Simulation summary

Q: What does r2SCAN give for Zn-doped Al Σ5 (310)[001] symmetric tilt grain boundary (fcc) (Al substitutional site, 1.8 Å off the boundary plane, 1 solute/1.01 nm²) (remark: this method missed its lab check)?
A: The segregation energy from substitutional solution in bulk aluminum (negative when the solute is bound) is -0.08 eV.